an isolated pair of neutral Cd and Bi atoms, lowest electronic state found, relative to the separate atoms; scalar-relativistic PBE0 (remark: not checked against measurements; lacks spin-orbit coupling, which matters here); interaction energy at a separation of 2 Å: 5.013 eV; interaction energy at a separation of 2.2 Å: 2.021 eV; interaction energy at a separation of 2.4 Å: 0.773 eV; interaction energy at a separation of 2.6 Å: 0.158 eV; interaction energy at a separation of 2.8 Å: -0.143 eV
O + Rb system (two neutral atoms in free space), lowest-energy electronic solution found, vs. two non-interacting atoms; scalar-relativistic LDA (remark: not checked against measurements); interaction energy at a separation of 0.15 Å: 9834.9 eV; interaction energy at a separation of 0.2 Å: 5717.3 eV; interaction energy at a separation of 0.25 Å: 3678.9 eV; interaction energy at a separation of 0.3 Å: 2433.2 eV; interaction energy at a separation of 0.35 Å: 1658.1 eV; interaction energy at a separation of 0.4 Å: 1165.1 eV
an isolated pair of neutral I and Lu atoms, lowest electronic state found, relative to the separate atoms; scalar-relativistic Hartree-Fock (remark: not checked against measurements); interaction energy at a separation of 0.9 Å: 459.6 eV; interaction energy at a separation of 1 Å: 298.6 eV; interaction energy at a separation of 1.1 Å: 199.0 eV; interaction energy at a separation of 1.2 Å: 134.3 eV; interaction energy at a separation of 1.3 Å: 91.80 eV; interaction energy at a separation of 1.4 Å: 64.03 eV
Cu + Os system (two neutral atoms in free space), lowest-energy electronic solution found, vs. two non-interacting atoms; scalar-relativistic r2SCAN (remark: not checked against measurements); interaction energy at a separation of 0.8 Å: 426.2 eV; interaction energy at a separation of 0.9 Å: 250.8 eV
an isolated pair of neutral Hg and Pb atoms, lowest electronic state found, relative to the separate atoms; scalar-relativistic PBE0 (remark: not checked against measurements); interaction energy at a separation of 0.45 Å: 8443.5 eV; interaction energy at a separation of 0.5 Å: 5904.0 eV; interaction energy at a separation of 0.6 Å: 3145.2 eV; interaction energy at a separation of 0.7 Å: 1799.5 eV; interaction energy at a separation of 0.8 Å: 1069.5 eV; interaction energy at a separation of 0.9 Å: 657.4 eV
Cu + Se system (two neutral atoms in free space), lowest-energy electronic solution found, vs. two non-interacting atoms; scalar-relativistic CCSD(T) (remark: not checked against measurements); interaction energy at a separation of 0.25 Å: 10066.8 eV; interaction energy at a separation of 0.8 Å: 290.9 eV; interaction energy at a separation of 0.9 Å: 166.1 eV; interaction energy at a separation of 1 Å: 97.79 eV; interaction energy at a separation of 1.1 Å: 59.21 eV; interaction energy at a separation of 1.2 Å: 36.13 eV
O + Cu system (two neutral atoms in free space), lowest-energy electronic solution found, vs. two non-interacting atoms; scalar-relativistic ωB97M-V (remark: not checked against measurements); interaction energy at a separation of 1.5 Å: -2.132 eV
an isolated pair of neutral O and Na atoms, lowest electronic state found, relative to the separate atoms; scalar-relativistic LDA (remark: not checked against measurements); interaction energy at a separation of 0.07 Å: 11398.0 eV; interaction energy at a separation of 0.1 Å: 6762.3 eV; interaction energy at a separation of 0.125 Å: 4740.6 eV; interaction energy at a separation of 0.15 Å: 3491.3 eV; interaction energy at a separation of 0.2 Å: 2108.4 eV; interaction energy at a separation of 0.25 Å: 1382.4 eV
Br + Xe system (two neutral atoms in free space), lowest-energy electronic solution found, vs. two non-interacting atoms; scalar-relativistic ωB97M-V (remark: not checked against measurements); interaction energy at a separation of 2.2 Å: 3.315 eV; interaction energy at a separation of 2.4 Å: 1.478 eV; interaction energy at a separation of 2.6 Å: 0.590 eV; interaction energy at a separation of 2.8 Å: 0.185 eV; interaction energy at a separation of 3 Å: 0.014 eV
an isolated pair of neutral O and F atoms, lowest electronic state found, relative to the separate atoms; scalar-relativistic MP2 (remark: not checked against measurements); interaction energy at a separation of 0.07 Å: 9410.9 eV; interaction energy at a separation of 0.1 Å: 5603.9 eV; interaction energy at a separation of 0.125 Å: 3926.9 eV; interaction energy at a separation of 0.15 Å: 2879.5 eV; interaction energy at a separation of 0.2 Å: 1714.7 eV; interaction energy at a separation of 0.25 Å: 1126.7 eV
Fe + Te system (two neutral atoms in free space), lowest-energy electronic solution found, vs. two non-interacting atoms; scalar-relativistic PBE0 (remark: not checked against measurements); interaction energy at a separation of 0.3 Å: 8458.0 eV; interaction energy at a separation of 0.35 Å: 5714.9 eV; interaction energy at a separation of 0.4 Å: 3997.9 eV; interaction energy at a separation of 0.45 Å: 2885.7 eV; interaction energy at a separation of 0.5 Å: 2079.4 eV; interaction energy at a separation of 0.6 Å: 1111.1 eV
V + Br system (two neutral atoms in free space), lowest-energy electronic solution found, vs. two non-interacting atoms; scalar-relativistic MP2 (remark: not checked against measurements); interaction energy at a separation of 0.9 Å: 183.3 eV; interaction energy at a separation of 1 Å: 114.8 eV; interaction energy at a separation of 1.1 Å: 74.19 eV; interaction energy at a separation of 1.2 Å: 47.98 eV; interaction energy at a separation of 1.3 Å: 30.17 eV; interaction energy at a separation of 1.4 Å: 18.53 eV